Calculated properties

Calculations on Ba5Mo2N7 [P-1] with DFT-r2SCAN yield a mean Bader atomic volume of barium of 26.1 Å^3, a mean Bader atomic volume of molybdenum of 12.5 Å^3 and a mean Bader atomic volume of nitrogen of 18.6 Å^3.